First-principles data

1. adsorbed N(CH$_{3}$)$_{2}$ on RhAl(110) (mixed Al/Rh termination, Al precoverage 15.8 nm⁻²), periodic surface cell of 1.01 square nanometres: r2SCAN+rVV10//rev-vdW-DF2 (remark: the same calculation in rev-vdW-DF2 missed its lab check on clean surfaces; the surface itself rearranges) formation energy relative to CH$_{4}$(g), NH$_{3}$(g) and H$_{2}$(g) 1.21 eV, adsorption energy relative to that on the clean surface (positive = destabilized) -0.28 eV
2. Bi$_{3}$SbTe$_{6}$ (R-3m), interstitial tantalum (Ta$_{i}$), chemically ordered alloy: HSE06 (remark: a lower state may be missing; a further charge may be stable; this method missed its lab check) minimum stable charge state 0.00 e
3. gas-phase proton-transfer reaction Zr(NH$_{2}$)$_{3}$Cl + NH$_{3}$ → Zr(NH$_{2}$)$_{4}$ + HCl: r2SCAN-D4//ωB97X-D3(BJ) (remark: the same calculation in ωB97M-V missed its lab check on transition metals' reaction enthalpies) heat of reaction ΔH at 298 K 117.2 kJ mol⁻¹
4. α-quartz SiO$_{2}$, sulfur–sodium defect pair (S$_{O}$–Na$_{i}$), charge 0, spin 1/2, about C1 symmetry, nucleus: O with 2 Si at 1.59 to 1.69 Å, 1.69 Å from the atom with the most spin: PBEsol on HSE06 geometries a$_{iso}$(¹⁷O) -153 MHz, anisotropic ¹⁷O hyperfine coupling constant b (A∥ = a + 2b) -11.2 MHz, ¹⁷O nuclear quadrupole coupling e²Qq/h -4.78 MHz, Voronoi spin population of the atom 0.091 electrons
5. 4H-SiC, chlorine–fluorine defect pair (Cl$_{C}$–F$_{i}$), 4H polytype, charge -1, spin 1/2, on the hexagonal site of C, about C1 symmetry, nucleus: C with 4 Si at 1.84 to 1.89 Å, 1.84 Å from the atom with the most spin: DD-PBE0 on HSE06 geometries isotropic HFCC for ¹³C 21.5 MHz, dipolar ¹³C hyperfine coupling constant T (A∥ = a$_{iso}$ + 2T) 2.38 MHz, Voronoi spin population of the atom 0.029 electrons
6. Na-doped zincblende ZnO (4.17% cation substitution) with charge-compensating vacancies on 2.08% of the O sites, fully relaxed, single Zn$_{46}$Na$_{2}$O$_{47}$ SQS: r2SCAN+rVV10 (remark: not checked against measurements) a 4.560 Å
7. hydroxylated monoclinic-phase HfO$_{2}$(-111) at 2.3 terminal plus 2.3 bridging OH per nm², reaction O-H* + AsCl3 → O-AsCl2* + HCl (first ligand exchange), computational cell spanning 1.31 nm^2: HSE06-D3(BJ)//r2SCAN+rVV10 (remark: the reference surface relaxed to a lower form; the surface rearranged as it relaxed) E$_{LUMO}$ − E$_{vac}$ of the slab after reaction, with any gaseous byproduct removed -2.77 eV
8. the reaction (CH3)3CNH2* → CH3C(CH2)(CH3)NH2* + H* on Ru(0001) precovered with 1.3 dmpd per nm², 1.59 nm² cell, dmpd: 2,4-dimethylpentadienyl: harmonic transition-state theory on r2SCAN+rVV10//rev-vdW-DF2 (remark: the same calculation in rev-vdW-DF2 missed its lab check on clean surfaces' barriers; any barrier to entering the layer is left out; may be too fast, as any rise to the separated fragments isn't counted) log₁₀ of the reaction probability per gas-surface collision at 300 °C, without blocking by the layer 0.0